Compound & Space group & System & Functional & Result \\
\hline
monoclinic NiCu & C2/m & (100)-oriented surface, 16.2 Å thick layer & GGA-PBEsol & density of states N(E) averaged over approximately E_F ± 0.2 eV 1.107 states/eV per atom; spin polarisation in the vicinity of the Fermi level -47.46 %; largest single-site spin moment (m_max) 0.370 Bohr magnetons \\
Mg2GaAl3O8 & Cm & - & GGA-PBEsol & a-axis lattice constant 16.88 angstrom; b-axis lattice constant 3.113 angstrom; unit cell dimension c 5.393 angstrom \\